Calculations on a supported W_6 cluster on bare c-TaN(100) with a distorted substrate (most favorable stacked or standing-up configuration) with GGA-PBEsol (remark: a soft, vacancy-free slab, unlike the real crystal) yield a shortest W-W bond length in the cluster of 2.33 Å, a shortest interatomic distance to N in the surface of 2.05 Å, a Bader charge transfer from the cluster to the support (positive when the cluster loses electrons) of 0.39 e, a Hirshfeld net spin population N↑ − N↓ of the cluster of 0.0 μ_B and an adhesion energy relative to the free cluster frozen in its supported geometry (positive = bound) of 14.03 eV.
With HSE06 + Boltzmann transport with a constant mean free path, we obtain for SrNi$_{3}$Ge$_{2}$ (space group P6$_{3}$/mmc) (r²SCAN geometry) (remark: not checked against measurements) a relative resistivity change in a transverse magnetic field (orbital effect, averaged over three axes, B times mean free path of 100 T nm) of 2.3 %, a relative resistivity change in a transverse magnetic field (orbital effect, averaged over three axes, B times mean free path of 1000 T nm) of 46 %, an ordinary (orbital) longitudinal magnetoresistance averaged over three axes at a field–mean-free-path product of 100 T nm of 1.5 % and an ordinary (orbital) longitudinal magnetoresistance averaged over three axes at a field–mean-free-path product of 1000 T nm of 10 %.
With scalar-relativistic r²SCAN, we obtain for the Sn–Bi pair (neutral atoms, isolated) (lowest electronic state found, unrestricted calculation) (remark: spin-contaminated, so the true ground state's may differ) a net unpaired electron count at an internuclear distance of 0.9 Å of 1.
Calculations on the gas-phase protolysis Al(CH3)3 + CH3CH(CH3)OH → Al(CH3CH(CH3)O)(CH3)2 + CH4 with r²SCAN-D4//ωB97X-D3(BJ) yield a ΔH of reaction at 298 K of -150.7 kJ/mol.
Calculations on the gas-phase dissociation BCl(NEt2)⁺ → B(NEt2) + Cl⁺ with ωB97M-V//ωB97X-D3(BJ) (remark: not checked against measurements) yield an energy of dissociation at 0 K of 10.66 eV.
Calculations on the reaction Al(C2H5)(dmap)* → Al(C2H5)* + dmap* on Al-terminated θ-CuAl2(001) (dmap: 1-dimethylamino-2-propoxide) with RPBE//rev-vdW-DF2 (remark: this method puts whole depositions too far uphill) yield a reaction energy at infinite separation of the adsorbed species of 0.31 eV.
With r²SCAN, we obtain for an In atom (bonded to 5 O and 1 H; to 6 O without the defect; 2.10 Å from the defect) at an O vacancy holding one H (charge +1; as H on metal; the missing O was bonded to 3 In and 1 Zn; nearest metals Zn at 1.9 Å, In at 2.1 Å, In at 2.2 Å, In at 2.4 Å and In at 3.6 Å) in amorphous indium gallium zinc oxide with an atomic ratio of In:Ga:Zn = 4:1:1 (remark: not checked against measurements; a learned potential made the glass; without the cell's charged background, about 0.2 eV higher per unit of positive charge; with the core hole its sign may differ) an initial-state contribution to the In 1s binding energy shift from the average over In atoms in the defect-free film of -0.40 eV and a change in the atom's initial-state In 1s binding energy on introducing the defect of 0.40 eV.
With GGA-PBEsol, we obtain for the point defect $\mathrm{Sb_{Ni}}$ in CaF2-type nickel disilicide (remark: not checked against measurements) a relaxation volume ΔV$_{rel}$ of 26.6 Å3, a dE_f/dε for biaxial strain in the (001) plane, tension positive of -153 meV/% and a slope of defect formation energy vs. axial tensile strain, uniaxial stress in the [100] direction of -44 meV/%.
With ωB97X-D3(BJ), we obtain for gaseous ZrH(NHMe)3 (name: hydridotris(methylamido)zirconium) an E$_{ZPE}$ of 4.546 eV.
With transition-state theory on r²SCAN+rVV10, we obtain for the reaction N-H* + MoO2Cl2 → N-MoO2Cl* + HCl at a full inhibitor layer of acetic acid (bound by AcOH + NH2* → C2H3O2* + NH3; 4.3 per nm²) on amorphous Si$_{3}$N$_{4}$ with surface densities of 4.3 NH$_{2}$ and 4.3 NH per nm² (surface cell area 1.16 nm², p = 10 Pa) (remark: not checked against measurements; its edge-sharing tetrahedra may be unusually reactive; one patch of a glass that a learned potential made; the slab has a lower form; with estimated vibrations) a base-10 logarithm of the product desorption rate constant in s⁻¹ at 400 °C of 12.3 and a decadic logarithm of the reaction probability per incident molecule at 400 °C of -7.5.
Calculations on gaseous InH3(py) (name: trihydrido(pyridine)indium) with ωB97M-V//ωB97X-D3(BJ) yield a cation relaxation energy, E(relaxed) − E(at neutral geometry), for a cation in loosely bound fragments of -2.04 eV and an energy change on structural relaxation of the anion after vertical electron attachment of -0.30 eV.
With scalar-relativistic ωB97M-V, we obtain for the Na–Cr pair (neutral atoms, isolated) (lowest-energy electronic solution found, vs. two non-interacting atoms) (remark: not checked against measurements) a potential energy of interaction with the atoms 1 Å apart of 56.86 eV, a potential energy of interaction with the atoms 1.1 Å apart of 37.16 eV, a potential energy of interaction with the atoms 1.2 Å apart of 24.46 eV, a potential energy of interaction with the atoms 1.3 Å apart of 15.96 eV, a potential energy of interaction with the atoms 1.4 Å apart of 10.55 eV and a potential energy of interaction with the atoms 1.5 Å apart of 7.061 eV.
With LAK on r²SCAN geometries, we obtain for an O atom (bonded to 2 Ga and 1 Zn; 3.11 Å from the defect) at interstitial H (charge -1; as a hydroxyl; nearest metals Zn at 2.4 Å, Ga at 2.6 Å, In at 2.6 Å, In at 2.7 Å and Ga at 2.9 Å) in a-InGaZnO$_{4}$ at a low density of 5.24 g/cm³ (remark: such values missed their lab check; a learned potential made the glass; metals trap two of the electrons, and in HSE06 such forms are almost never as stable as charge +1) a ¹⁷O quadrupole coupling C_Q (eQV_zz/h) of 4.27 MHz.
Calculations on the reaction Ru(chd)(CO)3 → C9H7O3Ru* + H* (by C-H scission, on the surface's metal atoms; Ru(chd)(CO)3 = tricarbonyl(1,3-cyclohexadiene)ruthenium) at a full inhibitor layer of butanal (bound by butanal → C4H7O* + ½ H2; 5.6 per nm²), less one molecule per cell, on pristine TiN(100) (lateral cell area: 1.78 nm²) with r²SCAN+rVV10 (remark: its electronic state is in doubt) yield an atoms-in-molecules (AIM) charge of the reacting C atom at the transition state of -0.01 e and an atoms-in-molecules (AIM) charge of the reacting H atom at the transition state of -0.45 e.
With LAK ΔSCF on r²SCAN geometries, we obtain for an In atom (with a share of the trapped electrons; neighbours O at 2.10, 2.27, 2.30, 2.39 and 2.47 Å; nearest metal In at 2.89 Å; 2.82 Å from the defect) at interstitial H (charge -1; as a hydroxyl; nearest metals Ga at 2.3 Å, Zn at 2.5 Å, Ga at 2.6 Å, In at 2.8 Å and In at 2.8 Å) in amorphous indium gallium zinc oxide with an atomic ratio of In:Ga:Zn = 3:2:1 (remark: not checked against measurements; a learned potential made the glass; metals trap two of the electrons, and in HSE06 such forms are almost never as stable as charge +1; includes a lasting rearrangement of the glass; without the cell's charged background, about 0.2 eV higher per unit of positive charge) a XPS chemical shift ΔE$_{b}$ of the In 3d level relative to its mean in the defect-free film of -0.15 eV.
With B2GP-PLYP-D3(BJ)//ωB97X-D3(BJ), we obtain for the gas-phase dissociation tBuI → CH3CICH3 + CH3 (parent molecule: tert-butyl iodide) (remark: not checked against measurements) a D_0 of 3.61 eV.